First-principles data

- amorphous InGaZnO$_4$ with a low mass density of 5.53 g cm⁻³, O atom (of a hydroxyl; neighbours Ga at 2.09 Å (which has 5 O), In at 2.32 Å (5 O), In at 2.49 Å (6 O); H at 0.982 Å; 0.98 Å from the defect) at interstitial H (charge -1; as a hydroxyl; nearest metals Ga at 2.6 Å, Ga at 2.7 Å, Zn at 2.8 Å, In at 2.9 Å and In at 3.0 Å): LAK on r2SCAN geometries (remark: such values missed their lab check; a learned potential made the glass; metals trap two of the electrons, and in HSE06 such forms are almost never as stable as charge +1; includes a lasting rearrangement of the glass) electric quadrupole coupling constant C_Q of the O-17 nucleus -5.42 MHz, quadrupole asymmetry parameter η 0.15
- In-Zn-O in the amorphous phase (In:Zn at. ratio 1:1), O atom (bonded to 2 In and 2 Zn; 2.81 Å from the defect) at an O vacancy (charge 0; the missing O was bonded to 1 In and 3 Zn; nearest metals In at 1.7 Å, Zn at 1.7 Å, Zn at 1.7 Å, Zn at 2.6 Å and Zn at 3.3 Å): HSE06 on r2SCAN geometries (remark: such values missed their lab check; a learned potential made the glass) electric quadrupole coupling constant C_Q of the O-17 nucleus 4.27 MHz
- amorphous mixed oxide of indium, gallium and zinc in the atomic proportions 2:1:1, O atom (bonded to 1 In, 1 Ga and 2 Zn; 3.15 Å from the defect) at an O vacancy holding one H (charge -1; as H on metal; the missing O was bonded to 1 In, 1 Ga and 1 Zn; nearest metals Zn at 1.9 Å, In at 2.2 Å, Ga at 2.4 Å, Ga at 3.0 Å and Ga at 3.4 Å): LAK on r2SCAN geometries (remark: such values missed their lab check; a learned potential made the glass; metals trap two of the electrons, and in HSE06 such forms are almost never as stable as charge +1; includes a lasting rearrangement of the glass) electric quadrupole coupling constant C_Q of the O-17 nucleus -2.44 MHz
- amorphous mixed oxide of indium, gallium and zinc in the atomic proportions 4:1:1, O atom (bonded to 4 In; 3.18 Å from the defect) at an O vacancy holding one H (charge +1; as H on metal; the missing O was bonded to 3 In and 1 Zn; nearest metals Zn at 1.9 Å, In at 2.1 Å, In at 2.2 Å, In at 2.4 Å and In at 3.6 Å): LAK on r2SCAN geometries (remark: such values missed their lab check; a learned potential made the glass) electric quadrupole coupling constant C_Q of the O-17 nucleus -1.13 MHz
- amorphous In-Ga oxide (In:Ga = 3:1), O atom (bonded to 2 In and 1 Ga at 1.83 to 2.18 Å), defect-free, quenched sample 1: LAK on r2SCAN geometries (remark: such values missed their lab check; a learned potential made the glass) electric quadrupole coupling constant C_Q of the O-17 nucleus 4.20 MHz
- amorphous mixed oxide of indium, gallium and zinc in the atomic proportions 1:3:2, O atom (bonded to 1 In and 2 Ga; 2.95 Å from the defect) at interstitial H (charge +1; as a hydroxyl; nearest metals Zn at 2.4 Å, Zn at 2.5 Å, In at 2.6 Å, Zn at 2.7 Å and Zn at 3.0 Å): LAK on r2SCAN geometries (remark: such values missed their lab check; a learned potential made the glass) electric quadrupole coupling constant C_Q of the O-17 nucleus 4.92 MHz
- amorphous mixed oxide of indium, gallium and zinc in the atomic proportions 2:1:3, O atom (bonded to 1 In and 3 Zn; 2.52 Å from the defect) at interstitial H (charge -1; as H on metal; nearest metals Zn at 1.6 Å, Zn at 1.7 Å, In at 2.9 Å, In at 3.1 Å and Zn at 3.3 Å): r²SCAN (remark: such values missed their lab check; a learned potential made the glass; usually not the lowest form at this charge) electric quadrupole coupling constant C_Q of the O-17 nucleus -2.99 MHz, quadrupole asymmetry parameter η 0.51
- amorphous mixed oxide of indium, gallium and zinc in the atomic proportions 1:1:2, O atom (bonded to 2 Ga and 1 Zn at 1.83 to 2.11 Å), defect-free, quenched sample 6: r²SCAN (remark: such values missed their lab check; a learned potential made the glass) electric quadrupole coupling constant C_Q of the O-17 nucleus -4.07 MHz, quadrupole asymmetry parameter η 0.81
- Ga-Zn-O in the amorphous phase (Ga:Zn at. ratio 1:2), O atom (bonded to 1 Ga and 2 Zn at 1.80 to 1.93 Å), defect-free, quenched sample 1: LAK on r2SCAN geometries (remark: such values missed their lab check; a learned potential made the glass) electric quadrupole coupling constant C_Q of the O-17 nucleus 4.82 MHz
- amorphous In-Ga-Zn oxide (In:Ga:Zn = 10:1:1), O atom (bonded to 3 In and 1 Zn; 3.45 Å from the defect) at an O vacancy (charge 0; the missing O was bonded to 4 In; nearest metals In at 1.7 Å, In at 2.3 Å, In at 2.6 Å, In at 2.7 Å and Ga at 3.4 Å): r²SCAN (remark: such values missed their lab check; a learned potential made the glass; it may ionize in a larger cell) electric quadrupole coupling constant C_Q of the O-17 nucleus 3.77 MHz, quadrupole asymmetry parameter η 0.55
- In-Ga-O in the amorphous phase (In:Ga at. ratio 1:1), O atom (bonded to 2 In and 2 Ga; to 2 In and 1 Ga without the defect; 2.65 Å from the defect) at interstitial H (charge -1; as H on metal; nearest metals In at 1.9 Å, In at 2.3 Å, In at 2.7 Å, In at 3.2 Å and Ga at 3.4 Å): HSE06 on r2SCAN geometries (remark: such values missed their lab check; a learned potential made the glass; usually not the lowest form at this charge) electric quadrupole coupling constant C_Q of the O-17 nucleus -2.10 MHz
- amorphous mixed oxide of indium, gallium and zinc in the atomic proportions 1:3:6, O atom (bonded to 1 Ga and 3 Zn; 2.81 Å from the defect) at an O vacancy (charge 0; the missing O was bonded to 1 Ga and 2 Zn; nearest metals Ga at 1.5 Å, Zn at 1.6 Å, Zn at 2.6 Å, Ga at 2.9 Å and Zn at 3.7 Å): r²SCAN (remark: such values missed their lab check; a learned potential made the glass; includes a lasting rearrangement of the glass; the sign means little, as η is near 1) electric quadrupole coupling constant C_Q of the O-17 nucleus 1.99 MHz, quadrupole asymmetry parameter η 0.92